Computed values

Within optB88-vdW//rev-vdW-DF2, the reaction CHCHCHO* → CHCHCO* + H* on Cu(111) (remark: not checked against measurements) is found to have a Δ$_r$E for separately adsorbed species of 0.56 eV.

Within RPBE//rev-vdW-DF2, the loss of one H atom from adsorbed CH$_3$CH$_2$C to the Al/Sc-terminated Al$_3$Sc(111) surface, leaving CH$_3$CHC* and H* (remark: not checked against measurements) is found to have a Δ$_r$E for separately adsorbed species of -0.29 eV.

The reaction [C5H7O2]* + Mo(PhEt)2 → [C5H7O2]Mo(PhEt)* + PhEt (Mo(PhEt)2 = bis(ethylbenzene)molybdenum) at a full inhibitor layer of acetylacetone (enol) (bound by Hacac → C5H7O2* + ½ H2; 3.3 per nm²) on bare Mo(110) (1.54 nm² cell) was studied in rev-vdW-DF2//r²SCAN+rVV10 (remark: not checked against measurements), where its reaction energy to the fully separated products, referenced to the separated reactants equals 1.67 eV.

Within r²SCAN+rVV10, the reaction HfCp(NMe2)3 → Hf(C5H5)(NMe2)2* + NMe2* (HfCp(NMe2)3 = (cyclopentadienyl)tris(dimethylamido)hafnium) at a full inhibitor layer of diethyl sulfide (bound by Et2S → C2H5S* + C2H5*; 2.5 per nm²) on clean Ru(0001) surface (1.57 nm² cell) (remark: not checked against measurements; the inhibitors move aside, over an unknown barrier) is found to have a ΔE$_{rxn}$ (separated reactants → adsorbed products) of 1.38 eV.